Calculated properties

Compound & System & Functional & Remark & Transition level ε(+/-) measured down from the CBM [eV] & Transition level ε(+/-) measured from the VBM [eV] \\
\hline
one N atom replacing one O atom in a-InGaZnO₄ at a reduced density of 4.75 g/cm³ & threefold O site in the pristine host, with Ga at 1.82 Å and In at 2.15 and 2.16 Å & DD-PBE0 & a learned potential made the glass; not checked against measurements, and a related check on crystals missed; one site in one model & 1.94 & 2.28 \\